According to RPBE//rev-vdW-DF2, the reaction SiCl3CH2CHCH2* → CH2CHCH2* + SiCl3* on Ni-terminated δ-Ni2Si(100) (axes b < a < c) has an activation barrier from the adsorbed reactant of 1.58 eV and an energy of the transition state relative to the gas-phase reactant of 1.18 eV.
At the r2SCAN+rVV10 level, a Cl atom (bonded to Mo; accepting an H bond from O) of intact adsorbed MoOCl4 on amorphous HfO₂ bearing 6.7 OH groups per square nanometer (at a coverage of 0.84/nm²) (remark: one small patch, and a learned potential made the glass; at best metastable, as a reacted form is lower; a bond of the surface opens) shows a bond length Cl-Mo of 2.62 Å, a hydrogen-bond length from H to its acceptor (accepted from O) of 1.96 Å and a height above the adsorbate-free surface's top heavy atom of -0.5 Å.
At the r2SCAN+rVV10//rev-vdW-DF2 level, F loss from TaF₃* to give TaF₂* and F* on the N-terminated (10-11) facet of epsilon-TaN (remark: this method puts whole depositions too far uphill) shows a reaction energy (each species adsorbed separately) of -0.43 eV.
At the B2GP-PLYP-D3(BJ)//ωB97X-D3(BJ) level, gaseous FeBr2(CO)2 (name: dibromodicarbonyliron) shows an electronic energy of the triplet relative to the quintet of 0.48 eV.
At the harmonic transition-state theory on RPBE//rev-vdW-DF2 level, CH₃CH₂OH(ads) → CH₃CH₂O(ads) + H(ads) on Rh(111) at a CO precoverage of 9.9 nm⁻² (1.01 nm² surface supercell) (remark: the reactant is unbound in this method, so this means little) shows a log10 of the forward rate constant in s⁻¹ (200 °C) of -0.1, a log10 of the forward rate constant in s⁻¹ (300 °C) of 2.2 and a log10 of the forward rate constant in s⁻¹ (400 °C) of 3.8.
According to LAK on r2SCAN geometries, an O atom (bonded to 4 Zn; 3.67 Å from the defect) at an O vacancy (charge +2; the missing O was bonded to 1 Ga and 2 Zn; nearest metals Zn at 2.3 Å, Zn at 2.6 Å, Zn at 2.7 Å, Zn at 2.7 Å and Ga at 3.1 Å) in amorphous Ga-Zn oxide (Ga:Zn = 1:5) (remark: such values missed their lab check; a learned potential made the glass; includes a lasting rearrangement of the glass) has a quadrupole coupling C_Q of ¹⁷O of 2.13 MHz.
At the binary-encounter-Bethe (BEB) theory on Hartree-Fock orbitals with an ωB97M-V threshold level, gaseous Mg(OH)2 (name: dihydroxomagnesium) (remark: not checked against measurements) shows a total electron-impact ionization cross section at 12 eV of 0.203 Å², a total electron-impact ionization cross section at 15 eV of 1.01 Å², a total electron-impact ionization cross section at 20 eV of 2.35 Å², a total electron-impact ionization cross section at 30 eV of 4.27 Å², a total electron-impact ionization cross section at 50 eV of 5.93 Å² and a total electron-impact ionization cross section at 70 eV of 6.40 Å².
At the DFT (r2SCAN) level, O at the Σ5 (310)[001] symmetric tilt grain boundary in bcc Mo (interstitial, 6.37 solute atoms per nm²) shows a shortest O-Mo distance of 2.13 Å, a Bader charge of the O solute of -1.26 e and an expansion normal to the boundary, relative to the clean one of 0.16 Å.
According to HSE06-D3(BJ)//r2SCAN+rVV10, the reaction H* + H* → H2(g) (recombinative desorption) at the two atoms of one dimer (Ge-H and Ge-H) on otherwise clean Ge(001)-(2×1) surface (surface cell area 2.56 nm²) (remark: r2SCAN+rVV10 missed its lab check on barriers; a higher saddle may lie on the way; other bonds change too; the surface rearranged as it relaxed) has an activation barrier of 1.98 eV and a reverse barrier (from the adsorbed products) of 0.88 eV.
At the r2SCAN+rVV10 level, the etch step *NH + HCl(g) → Cl (on 1 Ga) + *NH-H (HCl splitting its H-Cl bond) on GaN(10-10) facet whose top Ga atoms each carry one NH₂ and whose top N atoms each carry one H (0.99 nm² supercell) (remark: not checked against measurements) shows a reaction energy (from the separated reactants to the product) of 0.87 eV.
According to PBE0-D3(BJ)//ωB97X-D3(BJ), the gas-phase dissociative electron attachment e⁻ + TaF4(OSiMe3) → TaF3(OSiMe3)⁻ + F (remark: not checked against measurements) has a thermochemical threshold energy at 0 K of 4.62 eV.
At the DFT (r2SCAN) level, t-HfO₂:Ba (P42/nmc) with 3.12% Ba on the cation sublattice and 1.56% charge-compensating V_O on the O sublattice (lattice-matched to the polar phase's (001) plane under -2% biaxial strain, own minimum-energy orientation, cation disorder from a single Hf₃₁BaO₆₃ SQS) (remark: the same calculation in r2SCAN+rVV10 missed its lab check; the tetragonal cell is distorted, and is tetragonal only on average) shows an energy relative to the polar Pca21 film of 61.1 meV per formula unit.
According to r2SCAN+rVV10//rev-vdW-DF2, CH3CC adsorbed on Ru(0001) (remark: the same calculation in rev-vdW-DF2 missed its lab check) has a formation energy (against CH4(g) and H2(g)) of 2.45 eV.
According to DFT (PBEsol), O impurity at the Σ9 (114)[1-10] symmetric tilt grain boundary in body-centered cubic W (one segregated atom for every 0.85 nm² of boundary) (remark: only its sign in r2SCAN was checked against measurements) has a Rice-Wang change in the work of separation per solute atom (negative if embrittling) (solute at its most stable site on either fracture surface) of -1.98 eV.
According to DFT-LDA, polar orthorhombic (Pca21) ZrO2 with Ga on 3.12% of the cation sites and F on 1.56% of the anion sites (stress-free, one quasi-random Zr31GaO63F cell, single domain, axis 1 the long one and 3 along the polarization as counted from fluorite) (remark: not checked against measurements) has a piezoelectric constant d33 of -3.4 pm/V, a piezoelectric constant d31 of -1.6 pm/V, a piezoelectric constant d32 of -2.8 pm/V, a piezoelectric constant d15 of -3.3 pm/V, a piezoelectric constant d24 of 9.5 pm/V and a piezoelectric constant d33,f of a clamped film (along c) of -4.86 pm/V.
According to rev-vdW-DF2, acac* → CH₃C(O)CC(CH₃)O* + H* on Al/Rh-terminated RhAl(110) (acac: acetylacetonate) (remark: this method missed its lab check) has an activation barrier from the adsorbed reactant of 0.47 eV.
According to rev-vdW-DF2, Ir(111) with adsorbed CH₃C(CH₃)OH (remark: this method missed its lab check) has a formation energy (against CH4(g), H2O(g) and H2(g)) of 1.60 eV.
According to optB88-vdW//rev-vdW-DF2, MoO₂_ads → MoO_ads + O_ads on silicon-terminated Mo₃Si(110) (remark: the same calculation in rev-vdW-DF2 missed its lab check) has an activation barrier from the adsorbed reactant of 1.21 eV.
According to PBEsol + Landauer transport, the Σ29 (520)[001] symmetric tilt grain boundary in bcc Ta (remark: the same calculation in r2SCAN missed its lab check) has a specific resistance of 0.702 fΩ m², a mean electron reflection probability of 55.8 % and a Landauer conductance per area of 0.7951 ×10¹⁵ S/m².
According to r2SCAN+rVV10, a shorted capacitor of polar (Pca21) Hf0.5Zr0.5O2 (001) between TiN(110) electrodes (8 cation planes thick, ordered alloy, rock-salt TiN strained to fit the film, abrupt single-domain model, polarization counted from cubic fluorite, planes counted from the interface that the polarization points away from) (remark: not checked against measurements) has a density of states at the Fermi level in cation plane 1 of 0.039 per eV per cation, a density of states at the Fermi level in cation plane 2 of 0.0020 per eV per cation, a density of states at the Fermi level in cation plane 3 of 0.00017 per eV per cation, a density of states at the Fermi level in cation plane 4 of 2.2e-05 per eV per cation, a density of states at the Fermi level in cation plane 5 of 8.1e-05 per eV per cation and a density of states at the Fermi level in cation plane 6 of 0.00092 per eV per cation.
According to PBE0-D3(BJ), the gas-phase reaction PdCp(allyl) + HF → PdCpF + propene (remark: not checked against measurements; a ground state's spin is unsure) has a reaction enthalpy at 298 K of 130.9 kJ/mol and a reaction entropy at 298 K and 1 bar of 75 J/(mol K).
At the r2SCAN+rVV10 level, TiO₂ (anatase, 8 f.u.) with 2 of the Ti sites occupied by Lu and 1 of the O sites vacant (lowest in energy of the arrangements tried, cell shape and volume relaxed, space group P1) (remark: not checked against measurements; the anatase cell is probably only metastable; the anatase cell is partly reconstructed) shows an effective coordination number of Lu of 6.4, a largest displacement of Lu from its ideal site of 1.11 Å and a largest displacement of O from its ideal site of 1.59 Å.
At the ωB97M(2)//PBE0-D3(BJ) level, the gas-phase reaction ZnMe(NC4H8) → ZnMe + NC4H8 (NC4H8: pyrrolidino) (remark: not checked against measurements) shows a bond dissociation enthalpy at 298 K of 295.7 kJ/mol.
According to r2SCAN + transition-state theory with r2SCAN vibrations, TiSi2 in Fddd (0.2 at.% excess Ti, with a the shortest axis and c the longest) (remark: this method missed its lab check on diffusion in compounds; leaves out a mechanism that could be faster; a lower path may exist) has a Arrhenius activation energy at 300 °C of the net-transport (not tracer) diffusivity of Si (along a) of 2.09 eV, a log10 of the net-transport (not tracer) diffusivity of Si in cm²/s at 100 °C (along a) of -30.0, a log10 of the net-transport (not tracer) diffusivity of Si in cm²/s at 300 °C (along a) of -20.2, a log10 of the net-transport (not tracer) diffusivity of Si in cm²/s at 400 °C (along a) of -17.5, a prefactor of the net-transport (not tracer) diffusivity of Si (along a) of 0.01 cm²/s and an activation volume of the net-transport (not tracer) diffusivity of Si (along a) of 1.05 atomic volumes.
At the DFT (PBEsol) level, a single Cu adatom on Cu(100) with 25% of the surface-layer atoms replaced by Pt (remark: the same calculation in r2SCAN+rVV10 missed its lab check on metal adatoms; the added element's arrangement is assumed) shows an adsorption energy from the free atom (negative if bound) of -3.470 eV.
According to r2SCAN+rVV10 on rescaled r2SCAN geometries, the bound H–vacancy pair, with the vacancy on the N site, in Ti₂AlN in P6₃/mmc, No. 194 (hydrogen with 6 Ti in its first coordination shell) (remark: not checked against measurements) has a binding energy of interstitial H to the vacancy (positive if they attract, without zero-point energy) of 0.95 eV and a binding energy of interstitial H to the vacancy (positive if they attract, with zero-point energy from r2SCAN) of 0.98 eV.
According to r2SCAN+rVV10, polar orthorhombic (Pca21) Hf0.5Zr0.5O2 with Te on 6.25% of the cation sites (stress-free, one quasi-random Hf15Zr15Te2O64 cell) has an effective coordination number of Te of 4.5, a mean bond length of Te of 2.060 Å, an effective coordination number of Hf of 6.8, a mean bond length of Hf of 2.135 Å, an effective coordination number of Zr of 6.8 and a mean bond length of Zr of 2.148 Å.
At the ωB97X-D3(BJ) level, gaseous Sb(NH2)3⁺ (doublet, cation of: triamidoantimony) shows a zero-point energy of 2.101 eV.
At the ωB97M-V//ωB97X-D3(BJ) level, the gas-phase silylation Ru(C2H5)Cp(CO)2 + Si2H6 → Ru(SiH3)Cp(CO)2 + SiH3CH2CH3 (remark: not checked against measurements; part of the path wasn't followed, so the barrier may be higher) shows an activation enthalpy at 298 K (from separated reactants, singlet path) of 166.7 kJ/mol.
At the r2SCAN on HSE06 geometries level, Mn on Si's site in diamond cubic Si in Fd-3m (charge -1, spin 2, about Cs symmetry, nucleus: Si with 4 Si at 2.33 to 2.36 Å, 3.87 Å from the atom with the most spin, mean of 2 alike) (remark: may be spin-contaminated; the isotropic part lacks core polarization) shows an isotropic ²⁹Si hyperfine coupling a of -5.16 MHz and an axial ²⁹Si hyperfine coupling b (A∥ = a + 2b) of -0.39 MHz.
At the LAK on r2SCAN geometries level, an O atom (bonded to 2 In, 1 Ga and 1 Zn; 3.87 Å from the defect) at interstitial H (charge +1; as a hydroxyl; nearest metals Zn at 2.5 Å, In at 2.6 Å, Ga at 3.0 Å, In at 3.0 Å and In at 3.2 Å) in InGaZnO₄ in the amorphous phase (remark: such values missed their lab check; a learned potential made the glass; includes a lasting rearrangement of the glass) shows a quadrupole coupling C_Q of ¹⁷O of -2.91 MHz.
At the r2SCAN + SOC + a Boltzmann size-effect model level, Heusler ScCu₂In (Fuchs–Sondheimer p = 0, no grain-boundary scattering, averaged over orientations) (remark: not checked against measurements; its bulk resistivity comes from a calculation that missed its lab check) shows a square-wire resistivity at 295 K (5 nm wide) of 41.9 μΩ cm, a square-wire resistivity at 295 K (10 nm wide) of 27.8 μΩ cm, a square-wire resistivity at 295 K (20 nm wide) of 20.7 μΩ cm and a square-wire resistivity at 295 K (50 nm wide) of 16.6 μΩ cm.